Calculated properties

Ti on B's site in free-standing monolayer h-BN was studied in HSE06 (remark: such sites, shapes and spins missed their lab check), where its net spin moment (charge -1) equals 2 μB, its distance from the Ti atom to its nearest neighbour, N (charge -1) equals 1.95 Å and its Bader charge of the Ti atom (charge -1) equals 1.16 e.
the gas-phase reaction NbEtF4 → NbF4 + Et was studied in ωB97M-V//PBE0-D3(BJ) (remark: not checked against measurements), where its bond dissociation enthalpy at 298 K equals 212.9 kJ/mol, its Gibbs energy of reaction at 298 K and 1 bar equals 158 kJ/mol, its Gibbs energy of reaction at 500 K and 1 bar equals 119 kJ/mol and its Gibbs energy of reaction at 700 K and 1 bar equals 81 kJ/mol.
a (011) twin grain boundary in MnP-type NiSi decorated with interstitial N atoms (segregant areal density 1.51 nm^-2) was studied in LAK + Landauer transport (remark: the same calculation in r2SCAN missed its lab check on pure metals' clean boundaries; may not be converged), where its specific resistance added to the clean boundary's equals 0.030 fΩ m², its specific resistance equals 1.91 fΩ m², its mean electron reflection probability equals 51.7 % and its Landauer conductance per area equals 0.2702 ×10¹⁵ S/m².
The etch step *IrF + *F → IrF2(g) (the Ir is an adatom, and takes F from the terrace) on Ir(111) with 1.0 F per nm² on its terrace (1.02 nm² cell) was studied in r2SCAN+rVV10 (remark: not checked against measurements), where its reaction energy (to the adsorbed products, before desorption) equals 0.38 eV.